Simulation summary

Formula; Space group; System; Functional; Surface energy σ [J/m²]
BaCaH₆KLi; F-43m; (210) face; r2SCAN; 0.40